formula, space group, method, result
Ti3WC4, R-3m, DFT (r2SCAN), ρ 7.67 g/cm^3; atomization energy per atom 7.31 eV per atom; electronic density of states at the Fermi level N(EF) 0.23 per eV per atom
CuBe, P213, DFT (r2SCAN), ρ 6.16 g/cm^3; E_compound − E_competing phases 82 meV atom⁻¹; atomization energy per atom 3.88 eV per atom; electronic density of states at the Fermi level N(EF) 0.30 per eV per atom